We ran r2SCAN on ZnMgNaKP2 [Pmm2] and found that its mean electronic relative permittivity is 6.639 and its long-wavelength refractive index (mean over directions) is 2.577. When Sn2In2IBr5 [Cm] is calculated with PBEsol (remark: doubtful), the mean electronic relative permittivity is 6.835 and the long-wavelength refractive index (mean over directions) is 2.614. When AlO [Immm] is calculated with PBEsol, the mean electronic relative permittivity is 4.782 and the long-wavelength refractive index (mean over directions) is 2.187. When YBaSe2F [P4/mmm] (-3% equibiaxial strain in (001)) is calculated with LDA, the mean electronic relative permittivity is 6.004, the long-wavelength refractive index (mean over directions) is 2.450 and the birefringence (extraordinary less ordinary index) is -0.423. We ran PBEsol on YBa2SbO6 [R-3] and found that its mean electronic relative permittivity is 4.339, its long-wavelength refractive index (mean over directions) is 2.083 and its birefringence (extraordinary less ordinary index) is -0.001. When BaSrTaNbO7 [P1] is calculated with r2SCAN, the mean electronic relative permittivity is 3.136 and the long-wavelength refractive index (mean over directions) is 1.771. We ran PBEsol on Ba4SbI4Cl [Immm] (remark: doubtful: differences from other cells or methods may come from unequal k-meshes, smearings or other settings) and found that its mean electronic relative permittivity is 4.864. We ran AM05 on BaKSb [F-43m] and found that its mean electronic relative permittivity is 6.142, its long-wavelength refractive index (mean over directions) is 2.478 and its birefringence (extraordinary less ordinary index) is 0.000. We ran PBEsol on Bi2InSe4Cl [C2/m] (remark: doubtful) and found that its mean electronic relative permittivity is 13.81 and its long-wavelength refractive index (mean over directions) is 3.716. We ran PBEsol on Na4Be4AsP3 [Imm2] (remark: doubtful) and found that its mean electronic relative permittivity is 7.734 and its long-wavelength refractive index (mean over directions) is 2.781. When AgFrS [Cmcm] is calculated with PBEsol, the mean electronic relative permittivity is 4.481 and the long-wavelength refractive index (mean over directions) is 2.117. We ran PBEsol on Zn4SiGeO8 [F-43m] and found that its mean electronic relative permittivity is 4.320, its long-wavelength refractive index (mean over directions) is 2.078 and its birefringence (extraordinary less ordinary index) is 0.000. We ran r2SCAN on Al2STeSe [Cc] and found that its mean electronic relative permittivity is 5.462 and its long-wavelength refractive index (mean over directions) is 2.337. When Mg3PbTeSSe2 [Cm] is calculated with EV93, the mean electronic relative permittivity is 5.549 and the long-wavelength refractive index (mean over directions) is 2.356. Experiment gives ZnSe (F-43m) at ambient pressure a refractive index of 2.61 (at 600 nm). Experiment gives ZnSe (zincblende, F-43m) at ambient pressure an electronic permittivity of 6.1. We ran r2SCAN on zinc-blende ZnSe [F-43m] (pressure: 2 GPa) and found that its mean electronic relative permittivity is 6.377, its long-wavelength refractive index (mean over directions) is 2.525 and its birefringence (extraordinary less ordinary index) is 0.000. When Ac2SeSCl2 [P-4m2] is calculated with r2SCAN, the mean electronic relative permittivity is 4.446, the long-wavelength refractive index (mean over directions) is 2.108 and the birefringence (extraordinary less ordinary index) is 0.001. When unstrained KH (cubic, Fm-3m) is measured, the refractive index is 1.453 (at 589 nm). When CsCl-type KH ((001) biaxial strain, ε_∥ = +2.4%, ε_⊥ = 0) is calculated with r2SCAN, the mean electronic relative permittivity is 2.862, the long-wavelength refractive index (mean over directions) is 1.692 and the birefringence (extraordinary less ordinary index) is -0.008. When PbCs2BrI3 [Immm] (+1.6% equibiaxial strain in (001)) is calculated with r2SCAN, the mean electronic relative permittivity is 3.640 and the long-wavelength refractive index (mean over directions) is 1.908. When Mg4GeTe3S2 [Cm] is calculated with EV93 (remark: doubtful), the mean electronic relative permittivity is 18.35 and the long-wavelength refractive index (mean over directions) is 4.284. When AlZnBO4 [I-4] is calculated with r2SCAN+D4, the mean electronic relative permittivity is 2.970, the long-wavelength refractive index (mean over directions) is 1.723 and the birefringence (extraordinary less ordinary index) is -0.005. When SnPbAgLiS2Se2 [P1] is calculated with PBEsol, the mean electronic relative permittivity is 9.321 and the long-wavelength refractive index (mean over directions) is 3.053. We ran r2SCAN+D3(BJ) on Ba3Sr5Si16 [Pm] (remark: doubtful) and found that its mean electronic relative permittivity is 11.15 and its long-wavelength refractive index (mean over directions) is 3.339. We ran PBEsol on K3RbBr4F4 [Amm2] and found that its mean electronic relative permittivity is 2.852 and its long-wavelength refractive index (mean over directions) is 1.689. When GaAl2P2N [Imm2] is calculated with PBEsol (remark: doubtful), the mean electronic relative permittivity is 9.482 and the long-wavelength refractive index (mean over directions) is 3.079. When HfCdZnO4 [Amm2] is calculated with r2SCAN, the mean electronic relative permittivity is 4.420 and the long-wavelength refractive index (mean over directions) is 2.102. We ran AK13 on GaVO4 [Fd-3m] and found that its mean electronic relative permittivity is 4.204, its long-wavelength refractive index (mean over directions) is 2.050 and its birefringence (extraordinary less ordinary index) is 0.000. When ZnCdMgSe2S [C2] is calculated with r2SCAN, the mean electronic relative permittivity is 5.339 and the long-wavelength refractive index (mean over directions) is 2.311. When Mg4KPAs2 [P4/mmm] is calculated with PBEsol (remark: doubtful), the mean electronic relative permittivity is 7.763, the mean lattice thermal conductivity at 300 K is 1.713 W/(m K), the lattice thermal conductivity across the c axis at 300 K is 2.336 W/(m K), the lattice thermal conductivity along the c axis at 300 K is 0.467 W/(m K), the mean lattice thermal conductivity at 300 K with a single isotope of each element is 1.753 W/(m K) and the long-wavelength refractive index (mean over directions) is 2.786. We ran PBEsol on Zn2MgC3N6 [C2/m] (remark: doubtful: it relaxed to a cell whose proportions differ from the given one's by over 8%) and found that its mean electronic relative permittivity is 4.395, its mean lattice thermal conductivity at 300 K is 5.401 W/(m K), its mean lattice thermal conductivity at 300 K with a single isotope of each element is 5.424 W/(m K) and its long-wavelength refractive index (mean over directions) is 2.096. When ordered MgS0.25Te0.75 [Pmm2] is calculated with r2SCAN, the mean electronic relative permittivity is 4.774 and the long-wavelength refractive index (mean over directions) is 2.185. We ran r2SCAN+D3(BJ)-ATM on La2MgSiO6 [R-3] and found that its mean electronic relative permittivity is 4.359, its long-wavelength refractive index (mean over directions) is 2.088 and its birefringence (extraordinary less ordinary index) is -0.017. When Bi2O2S [Pnnm] (at 4 GPa) is calculated with PBEsol (remark: doubtful), the mean electronic relative permittivity is 11.30 and the long-wavelength refractive index (mean over directions) is 3.362.